First-principles data

ωB97X-D3(BJ) run on reaction Pt(CH3)2(CO)2(g) + Si2H6(g) → Pt(SiH3)(CH3)(CO)2(g) + SiH3CH3(g) finished: Pt-Si distance (new bond in the first product) = 2.36 Å, Pt-Si Mayer bond order (new bond in the first product) = 0.83, Hirshfeld charge on the Pt in the first product = 0.19 e, Si-C distance (new bond in the second product) = 1.87 Å, Si-C Mayer bond order (new bond in the second product) = 1.10, Hirshfeld charge on the Si in the second product = 0.31 e